DFT results

crystal; space group; system; method; remark; result
otherwise uncovered (110) surface of InAs; -; "reaction CH3* → CH2* + H* (decomposition of an adsorbed fragment; the group's H moves to a surface As atom that is bonded to its site, and its C atom bonds to a surface In atom that is two bonds from its site) at two bonded surface atoms (In-CH3 and As-H), in-plane supercell area 1.57 nm²"; ωB97M-V//r2SCAN+rVV10; not checked against measurements; E_rxn 1.90 eV
Ru; P6_3/mmc, #194; C-F pair, with C interstitial and F substituting off-center for Ru,, 96-site cell, pair separation 3.54 Å, no common host neighbours, C with 6 and F with 3 Ru neighbours; RPBE on rescaled r2SCAN geometries; "not checked against measurements; may include binding to the vacancy beside F; the interaction reaches far, so further shells and periodic images may matter"; Eb (positive if bound) 0.283 eV
the reaction C2H2* → 2 CH* on Al-terminated θ-CuAl2(001) precovered with 5.5 N per nm²; -; 1.46 nm² cell; RPBE//rev-vdW-DF2; "the surface itself rearranges; the barrier may be too high, as the path starts above the reactants' lowest state; the layer rearranges into a higher form than its reference, and a lower one may exist"; reverse barrier referenced to the products adsorbed separately 1.83 eV
free-standing (-111) slab of monoclinic (P21/c) HfO2 with 6 cation layers; -; with 2 H2O taken up on each face, doped with 1 Ti for Hf per 44 Å² cell, dopants in the middle layers; one-shot HSE06 on r2SCAN+rVV10 orbitals and geometries; not checked against measurements; energy to dissolve rutile TiO2 in the host and precipitate monoclinic HfO2 0.383 eV per Ti
Al8SbAs7; F-43m; Ga on Al's site, an ordered alloy, on the 16e site with 3 As + 1 Sb neighbours at a mean 2.49 Å, with the pure elements as reservoirs; r2SCAN with HSE06 band edges; not checked against measurements; "E_form (EF at midgap) 0.29 eV; ground-state defect charge for EF − EV = Eg/2 0.00 e"
amorphous SiO2 with 4.1 OH/nm²; -; "band of the bend of OH bonded to Si (mixed with the Si-O stretch of OH bonded to Si; motion of the slab's own bonds; the higher in wavenumber of 2 such; one mode per cell) at the reacting site after the step O-H* + HfCl4 → O-HfCl3* + HCl, 1.5 nm² per periodic cell"; PBEsol; "not checked against measurements; one small patch, and a learned potential made the glass; the product may have lower forms"; infrared band strength per cell for out-of-plane polarisation 30 km/mol
HF-modified a-InGaZnO4 (7.7 HF per nm² added to the bare surface); -; recoil ejection of H2O from the surface, 1.765 eV of recoil energy imparted along the outward normal to the entire H2O moiety, attached via 1 O–Zn bond with its O lying 0.65 Å beneath the topmost atom, 1.16 nm² simulation cell, 0 K, single run; r2SCAN molecular dynamics; "may be off, as the trajectory didn't conserve energy well; a learned potential made the glass"; "z(133.3 fs) − z(0) for H2O 3.51 Å; z(158.8 fs) − z(0) for H2O 4.00 Å"
step TiBr4* + SiCl3* → TiBr3* + SiBrCl3* on the Si-terminated (210) facet of TiSi (axes b < c < a); -; -; harmonic transition-state theory on r2SCAN+rVV10//rev-vdW-DF2; "the same calculation in rev-vdW-DF2 missed its lab check on barriers; only an estimate, as no saddle converged"; "log10 of the forward rate constant in s⁻¹ at 200 °C, per site at unit coverages -1.2; log10 of the forward rate constant in s⁻¹ at 300 °C, per site at unit coverages 1.2; log10 of the forward rate constant in s⁻¹ at 400 °C, per site at unit coverages 2.8; log10 of the backward rate constant in site⁻¹ s⁻¹ at 300 °C and unit coverages 12.1"
the gas-phase reaction Cu(acac)(PH3) → Cu(acac) + PH3; -; acac: acetylacetonato; a collision-limit estimate on ωB97M-V//PBE0-D3(BJ); not checked against measurements; "log10 of the upper-bound first-order rate constant (s⁻¹) in the high-pressure limit at 200 °C 3.1; log10 of the upper-bound first-order rate constant (s⁻¹) in the high-pressure limit at 300 °C 5.6; log10 of the upper-bound first-order rate constant (s⁻¹) in the high-pressure limit at 400 °C 7.3"
amorphous In-Zn-O with In:Zn = 1:3; -; "O atom (neighbours Zn at 1.91 Å (which has 4 O), Zn at 1.93 Å (4 O), Zn at 1.96 Å (3 O), Zn at 2.01 Å (4 O); 5.97 Å from the defect) at an O vacancy holding one H (charge 0; as H on metal; the missing O was bonded to 4 Zn; nearest metals Zn at 1.9 Å, Zn at 2.1 Å, Zn at 2.1 Å, Zn at 2.7 Å and Zn at 3.3 Å)"; LAK on r2SCAN geometries; "not checked against measurements; a learned potential made the glass; the structure isn't a minimum in HSE06; it may ionize in a larger cell; this form is never the stable one in HSE06"; "¹⁷O isotropic hfcc -32.1 MHz; principal value of A(¹⁷O) with the smallest magnitude -25.8 MHz; intermediate-magnitude principal value of the ¹⁷O hyperfine tensor -26.0 MHz; principal value of A(¹⁷O) with the largest magnitude -44.5 MHz"
excess oxygen atom in a-Ti42C17N41; -; single cell, lowest-energy site, Ti neighbors at 1.98, 2.10, 2.13 and 2.14 Å; r2SCAN; "a most stable site has a host atom moved to another place, and a lower one may have been missed; a learned potential made the glass"; "AIM charge of O -1.30 e; approximate partial volume of O -0.3 Å³; max. host atom displacement (N moves most) 1.95 Å"
beta-Ga2O3; C2/m, #12; Ca_Ga–Ga_i, charge +1, spin 1/2, on the Ga site with 6 O at a mean 2.00 Å, about C1 symmetry, nucleus: O with 3 Ga at 1.86 to 1.99 Å, 2.96 Å from the atom with the most spin; PBEsol on HSE06 geometries; this charge is never the stable one; "¹⁷O isotropic hyperfine coupling constant -82.0 MHz; anisotropic ¹⁷O hyperfine coupling constant b (A∥ = a + 2b) -11.6 MHz; ¹⁷O quadrupolar coupling constant CQ 5.62 MHz; spin density integrated over the atom's Voronoi cell 0.082 electrons"
HfO2; Pca2_1, #29; Mg_Hf–Si_Hf, charge -1, spin 1/2, about C1 symmetry, nucleus: O with 1 Si at 1.89 Å and 2 Hf at 2.09 to 2.21 Å, 2.19 Å from the atom with the most spin; r2SCAN on HSE06 geometries; "this charge is never the stable one; the electron may be partly the host's own; in a test radical the isotropic part was over 25% off the all-electron value"; "¹⁷O isotropic hyperfine coupling constant -65.9 MHz; anisotropic ¹⁷O hyperfine coupling constant b (A∥ = a + 2b) -43.9 MHz"
rearranged form of bare β-Si3N4(0001); -; one impact of a neutral 50 eV Ar atom, incident along the normal, aimed at a point 0.1 Å from the highest atom, which is N, on a line that passes 0.10 Å from N at the top and 1.47 Å from Si 0.6 Å below the top, slab at 0 K, depths below the host's highest atom, negative above it; r2SCAN molecular dynamics; "the slab is thin for this impact; one trajectory, not a mean"; "depth coordinate of the projectile at time 39 fs 0.49 Å; depth coordinate of the projectile at time 92.3 fs 1.25 Å; depth coordinate of the projectile at time 137 fs 0.44 Å; depth coordinate of the projectile at time 185.2 fs -1.36 Å; depth coordinate of the projectile at time 216.2 fs -2.63 Å"
Cl interstitial in an amorphous In-Zn mixed oxide (In:Zn = 1:2 by moles of metal); -; -; HSE06; "a learned potential made the glass; not checked against measurements; a lower hop is often missed; one hop doesn't show how mobile it is; the sites that gave a value needn't be typical"; standard deviation across sites of the lowest single-hop activation energy of Cl, charge -1 0.23 eV
reaction Ir(CH2CHCHCH2)(Cp)* + O* → Ir(cyclo[CCHCHCHCH])(CH2CHCHCH2)* + OH* on Ir(211) precovered with 7.7 O per nm²; -; slab cell with a surface area of 1.82 nm²; r2SCAN+rVV10//rev-vdW-DF2; the same calculation in rev-vdW-DF2 missed its lab check on clean surfaces' barriers; reaction barrier referenced to the separately adsorbed reactants 0.80 eV
the reaction Sc(Me-amd)3(g) + SiH4(g) → ScSi(s) + 3 C2H4(g) + 6 HCN(g) + 13/2 H2(g); -; Me-amd: N,N'-dimethylacetamidinate; ωB97M-V with measured sublimation enthalpies and rev-vdW-DF2's formation energy of the solid; this method missed its lab check; reaction enthalpy ΔH at T = 298 K 12.25 eV
amorphous indium gallium zinc oxide with an atomic ratio of In:Ga:Zn = 2:1:1; -; "Ga atom (bonded to 4 O; 3.82 Å from the defect) at an O vacancy holding one H (charge -1; as H on metal; the missing O was bonded to 1 Ga and 2 Zn; nearest metals Zn at 1.6 Å, Ga at 1.6 Å, Zn at 2.6 Å, Zn at 2.7 Å and Zn at 3.4 Å)"; LAK on r2SCAN geometries; "such values missed their lab check; a learned potential made the glass; it may ionize in a larger cell; metals trap two of the electrons, and in HSE06 such forms are almost never as stable as charge +1"; quadrupole interaction constant C_Q of the ⁷¹Ga nucleus -12.7 MHz
gas-phase protolysis TaH3Cp2 + CH3SH → TaH3(CH3S)Cp + CpH; -; -; PBE0-D3(BJ)//ωB97X-D3(BJ); "the same calculation in ωB97M-V missed its lab check on activation energies; part of the path wasn't followed, so the barrier may be higher"; enthalpy of activation at 298 K (singlet pathway, from separated reactants) 150.4 kJ mol⁻¹
ZrSiO4; I41/amd; N migration by the vacancy mechanism, path: the lowest for long-range travel, on O's site, paired with a vacancy of O, charge -1; PBEsol; "a rival form or path lies close; not checked against measurements"; "ΔVm (> 0 if the migration barrier rises under compression) 8.0 Å³; strain derivative of the migration barrier for biaxial strain in the (001) plane (tensile positive) -76 meV/%; minimum strain derivative of the migration barrier over orientations, uniaxial stress along [100] (tensile strain positive) -44 meV/%; max. dE_m/dε over orientations (uniaxial stress ∥ [100], tensile ε > 0) -28 meV/%"
Si dangling bond (backed by three C) with added Cl near the interface of nitrided SiO2 on the polar faces of 4H-SiC; -; interface 1 of nitrided SiO2 on Si-face 4H-SiC (0001), 0.7 Å into the 4H-SiC; HSE06; "one site in one model; the site was built around H, so may be tight; a lower structure may be missing; not checked against measurements"; "binding energy of Cl relative to a free Cl atom (positive if bound), charge state 0 before and after binding 4.14 eV; energy gained on binding a free Cl atom with the Fermi level at the top of the 4H-SiC valence band 2.61 eV; Cl binding energy relative to the gas-phase atom (positive when bound, EF midway between the VBM and CBM of 4H-SiC) 4.14 eV; E_bind(Cl) (isolated-atom reference, exothermic positive, EF = E_CBM of 4H-SiC) 3.84 eV"
amorphous Ga-Zn-O with Ga:Zn = 1:5; -; "Zn atom (neighbours O at 1.92, 1.95 and 1.96 Å; H at 1.57 Å; nearest metal Zn at 2.93 Å; 1.57 Å from the defect) at interstitial H (charge -1; as H on metal; nearest metals Zn at 1.6 Å, Zn at 1.7 Å, Zn at 2.8 Å, Zn at 3.1 Å and Zn at 3.2 Å)"; LAK on r2SCAN geometries; "such values missed their lab check; a learned potential made the glass; usually not the lowest form at this charge; includes a lasting rearrangement of the glass"; "⁶⁷Zn C_Q -14.4 MHz; ηQ 0.39"
Zr; P63/mmc; dissolved Ir; RPBE on r2SCAN geometries; the same calculation in r2SCAN missed its lab check on differences between solutes; activation energy for vacancy-mediated diffusion at equilibrium, referenced to the most stable site 2.72 eV
OsSi; Pm-3m; free-standing 0.44 nm diameter [111] nanowire, 6 atoms per repeat, as Os3Si3, 300 K, current along the wire; r2SCAN; "not checked against measurements; magnetic here, unlike the bulk, perhaps spuriously"; "ballistic Landauer conductance 3.00 G₀; ballistic Landauer conductance per cross-sectional area G/A 1.55 ×10¹⁵ S/m²; ballistic G/A as a fraction of the bulk value 3.30; conductivity relative to bulk at the same constant relaxation time 2.52; G↑/(G↑ + G↓) in the ballistic limit (↑ = majority spin) 50 %"
the aqueous cleavage of the Sn-O bond of Sn(OH)3-OSn(OH)2CH3 (a cluster model of a tin-oxo resist) by HF2⁻; -; 3 further explicit waters, etchant at 1 mol/L, a path on which the metal first binds the new group; ωB97M-V/C-PCM//B3LYP-D4; "this method missed its lab check; includes the metal's uptake of water; the metal may hold too few waters; forms with a further bridge, which can be much lower, were left out"; "Gibbs free energy of the reactant complex relative to the separated reactants at 25 °C -46.9 kJ mol⁻¹; G_rel of the 1st TS (forming Sn–F bond, 25 °C, zero at separated reactants) -27.5 kJ mol⁻¹; ΔG of the first intermediate (bond unbroken, new non-aqua ligand on the metal) vs. separated reactants at 25 °C -88.5 kJ mol⁻¹; G(TS2) − ΣG(isolated reactants) for the Sn–F bond-forming step at 25 °C -54.9 kJ mol⁻¹; free energy of intermediate 2, with the bond unbroken and a new non-aqua ligand on the metal centre, relative to the isolated reactants at 25 °C -113.1 kJ mol⁻¹; G(TS3, Sn-O breaking) − ΣG(isolated reactants) at 25 °C -64.6 kJ mol⁻¹"
hydrolytic Ge–O bond scission of Ge(OH)3-OH by H3O⁺ in aqueous acid; -; explicit solvation by 3 further H2O, 1 mol dm⁻³ etchant, by an associative mechanism; ωB97M-V/SMD//B3LYP-D4; "this method missed its lab check; the change with temperature is unreliable; probably too high, as the hydronium must stay beside the bond"; "largest free energy barrier at 80 °C measured from the reactants or any preceding minimum 57.5 kJ mol⁻¹; log10 of the reaction rate per bond in 1/s from the Eyring equation at 80 °C with 1 M etchant 4.4; largest free energy barrier at 160 °C measured from the reactants or any preceding minimum 74.4 kJ mol⁻¹; log10 of the reaction rate per bond in 1/s from the Eyring equation at 160 °C with 1 M etchant 4.0"
uncovered GaN(10-10); -; "band of the symmetric Ga-N stretch of N bonded to three Ga and Hf (mixed with the skeletal bend at Ga bonded to four N; 2 modes per cell) at the reacting site after the step Hf(NMe2)4 → Hf(NMe2)3* + NMe2*, 1.0 nm² per periodic cell"; PBEsol; "not checked against measurements; the product may have lower forms; rough, from few k-points"; IR intensity per cell summed over both in-plane directions 94 km/mol
W; -; Mn_W–Va_W, in the most stable geometry along its diffusion pathway; r2SCAN; the same calculation in PBEsol missed its lab check; "P_min, lowest principal value of the elastic dipole tensor Pij (P > 0 for expansion) -15.6 eV; intermediate principal elastic dipole component (sign convention: positive = expansive) -14.4 eV; largest principal value of the elastic dipole tensor (positive for lattice expansion) -14.4 eV"
the reaction Mo(CH2CHCH2)(CO)2* → Mo(CH2CHCH2)(CO)* + CO* on Mo(111); -; -; optB88-vdW//rev-vdW-DF2; the same calculation in rev-vdW-DF2 missed its lab check; intrinsic activation energy of the surface step, from the adsorbed reactant 0.09 eV
BiSbTe3; P2/m, #10; Ru_i, ordered alloy; r2SCAN+rVV10 with HSE06 band edges; "a lower state may be missing; this method missed its lab check"; highest stable charge state 2 e
surface step HBr_ads → Br_ads + H_ads on D0_23-ZrAl3(110) (Al-terminated); -; -; rev-vdW-DF2; -; "breaking Br-H bond distance at the TS 1.58 Å; TS imaginary mode frequency with a frozen slab (absolute value) 129 cm^-1; Q_ads^TS (Bader, net) -0.33 e; ZPE difference between transition state and initial state -0.06 eV"
monoclinic ZrO2; -; B_i, under the most favourable growth conditions for the dopant, Δμ_B = -0.18 eV relative to the elemental phase; r2SCAN with HSE06 band edges; "a lower state may be missing; not checked against measurements"; "formation energy in the -2 charge state with the Fermi level at the valence band maximum 13.40 eV; formation energy in the -3 charge state with the Fermi level at the valence band maximum 17.96 eV"